ordered Cd₀.₅Hg₀.₅S (space group P-4m2), at p = 8 GPa; AM05; lowest optical phonon frequency at Γ (imaginary shown as negative): -29.49 cm^-1
VGeP (space group P4/nmm); r2SCAN; lowest optical phonon frequency at Γ (imaginary shown as negative): 121.4 cm^-1
Hf₄RhCu (space group P4/mmm); PET-MAD-S 1.6 (machine-learned potential); lowest optical phonon frequency at Γ (imaginary shown as negative): 59.32 cm^-1
BaNi (space group P6₃/mmc); HSE03; lowest optical phonon frequency at Γ (imaginary shown as negative): 52.16 cm^-1
WMoNiAl (space group F-43m); HISS; lowest optical phonon frequency at Γ (imaginary shown as negative): 167.5 cm^-1
ordered In₀.₂₅Al₀.₇₅P (space group P-4m2), at p = 1 GPa; PBEsol; lowest optical phonon frequency at Γ (imaginary shown as negative): 72.79 cm^-1; lattice thermal conductivity at 300 K, averaged over x, y and z: 28.10 W/(m·K); κph(300 K) perpendicular to the c axis: 33.51 W/(m·K); phonon thermal conductivity along the c-axis at 300 K: 17.28 W/(m·K); orientation-averaged phonon thermal conductivity at 300 K for isotopically pure material: 28.15 W/(m·K)
Co2HfSi2 (space group I4/mmm), +2.4% shear strain between [100] and [001]; HISS; lowest optical phonon frequency at Γ (imaginary shown as negative): 139.7 cm^-1
Al₄CO₄ (aluminum tetraoxycarbide) (space group Cmc2₁), under uniaxial strain of -1% in the [010] direction; PBEsol; lowest optical phonon frequency at Γ (imaginary shown as negative): 151.6 cm^-1; mean high-frequency relative permittivity: 3.366; polarization-averaged long-wavelength refractive index: 1.835; vs measured: unstrained Al4CO4 (orthorhombic): refractive index 1.985 (at 589 nm, least principal value)
In2Al2PAs3 (space group P-4m2), +2% biaxial strain in the (110) plane; rev-vdW-DF2; lowest optical phonon frequency at Γ (imaginary shown as negative): 56.74 cm^-1
Ni₄AuIn₃ (space group P4/mmm); SevenNet-l3i5 (machine-learned potential) (remark: doubtful: it relaxed to a cell whose proportions differ from the given one's by over 8%); lowest optical phonon frequency at Γ (imaginary shown as negative): 61.58 cm^-1
ordered Sn₀.₃Si₀.₇ (space group I-4m2); PBEsol; lowest optical phonon frequency at Γ (imaginary shown as negative): 30.11 cm^-1
Ca₂TlIO₆ (space group R3); GAM; lowest optical phonon frequency at Γ (imaginary shown as negative): 68.25 cm^-1
1T-hafnium diselenide (space group P-3m1), strained +4.5% in shear between [1-100] and [0001]; LDA; lowest optical phonon frequency at Γ (imaginary shown as negative): 97.51 cm^-1
L12 Mn3Pt (space group Pm-3m); HSE06; lowest optical phonon frequency at Γ (imaginary shown as negative): 116.8 cm^-1
Mg2Sn2P3As (space group C2), +2.25% biaxial strain in the (001) plane, other dimensions held; PBEsol; lowest optical phonon frequency at Γ (imaginary shown as negative): 78.52 cm^-1
K2H2Se (space group C2/c), on the lattice of K2H2Te; PBEsol+SOC; lowest optical phonon frequency at Γ (imaginary shown as negative): -131.2 cm^-1
Sr₂TaNbO₇ (space group Cm), -1.5% biaxial strain parallel to (001); PBEsol; lowest optical phonon frequency at Γ (imaginary shown as negative): 70.95 cm^-1; mean high-frequency relative permittivity: 3.409; polarization-averaged long-wavelength refractive index: 1.846
In₃Ga₄P₆As (space group R3m), +3% equibiaxial strain in (0001), other strain components zero; PBEsol; lowest optical phonon frequency at Γ (imaginary shown as negative): 34.98 cm^-1
SrOF (space group C2/m), constrained to the CaOF lattice; r²SCAN+D3(BJ); lowest optical phonon frequency at Γ (imaginary shown as negative): 10.72 cm^-1; mean high-frequency relative permittivity: 2.689; polarization-averaged long-wavelength refractive index: 1.640
RhPtZnIn (space group Pmmm); PBEsol; lowest optical phonon frequency at Γ (imaginary shown as negative): 97.02 cm^-1; λ: 0.151; 300 K electron mean free path: 25.02 nm
Pd₃In (space group Pm-3m); PBEsol; lowest optical phonon frequency at Γ (imaginary shown as negative): 125.3 cm^-1
ordered In₀.₄Ga₀.₆As₀.₆Sb₀.₄ (space group R3m), constrained to the In₂Ga₃P₃Sb₂ lattice; r2SCAN; lowest optical phonon frequency at Γ (imaginary shown as negative): 26.38 cm^-1
Nb₄N₅ (space group I4/m), under uniaxial strain of -0.75% in the [100] direction; MACE-MPA-0 (machine-learned potential); lowest optical phonon frequency at Γ (imaginary shown as negative): 84.54 cm^-1
MgCdGe2As4 (space group I-4), at 2 GPa; r2SCAN; lowest optical phonon frequency at Γ (imaginary shown as negative): 55.31 cm^-1
Cs₂HgSe (space group Fm-3m); vdW-DF2; lowest optical phonon frequency at Γ (imaginary shown as negative): 42.20 cm^-1
Li2HfCl6 (space group R-3); optB88-vdW; lowest optical phonon frequency at Γ (imaginary shown as negative): 85.58 cm^-1
ordered Hf₀.₅Ti₀.₅Al (space group P4/mmm); PBEsol; lowest optical phonon frequency at Γ (imaginary shown as negative): 210.4 cm^-1
YZr₂N₃ (space group P-3m1); vdW-DF2; lowest optical phonon frequency at Γ (imaginary shown as negative): 121.1 cm^-1
MgGa₅ (space group P-62m); PBEsol; lowest optical phonon frequency at Γ (imaginary shown as negative): 54.50 cm^-1
Pt₈Ag (space group I4/mmm), constrained to the Pt₈Cu lattice; GFN1-xTB (tight binding); lowest optical phonon frequency at Γ (imaginary shown as negative): 78.71 cm^-1
CuAg (space group P-3m1); PET-OMat-S (machine-learned potential); lowest optical phonon frequency at Γ (imaginary shown as negative): 47.75 cm^-1
hcp silver (space group P6₃/mmc), -1% biaxial strain parallel to (11-20); PET-OMat-S (machine-learned potential); lowest optical phonon frequency at Γ (imaginary shown as negative): 68.13 cm^-1